BeHfO3 (R-3c) was studied in DFT-HSE06, where its calculated E_g^dir equals 6.78 eV, its volumetric mass density equals 7.48 g/cc and its signed distance to the hull of all other phases (positive above) equals 123 meV/atom.
In experiments on LiPO3 (monoclinic, P2/c), the density is 2.461 g/cm³. Within DFT-HSE06, LiPO3 (C2221) is found to have a calculated E_g^dir of 7.83 eV, a volumetric mass density of 2.35 g/cc and a signed distance to the hull of all other phases (positive above) of 35 meV/atom.